Simulation summary

formula & space group & case & method & remark & result \\
\hline
NaMoO2 & R-3m & - & PBE & - & DOS near EF (about ±0.2 eV) 0.262 states/eV per atom; average Fermi velocity 6.339 10⁵ m/s \\
PdSeS & Pca21 & (100) surface, 8.5 Å film & PBEsol & - & avg. NN distance rNN 2.274 Å; film thickness t from the outermost nuclear positions 6.813 Å; minimum interatomic distance 2.216 Å \\
tin carbide (Sn₃C₅) & P-43m, #215 & - & PBE & doubtful: it includes the strain energy of another functional's geometry & E_f 1.2 eV atom⁻¹ \\
ordered MgSe₀.₂₅Te₀.₇₅ & P3m1, #156 & (11-20) slab, 6.8 Å slab & PBE & - & avg. NN distance rNN 2.677 Å; film thickness t from the outermost nuclear positions 4.986 Å; minimum interatomic distance 2.506 Å \\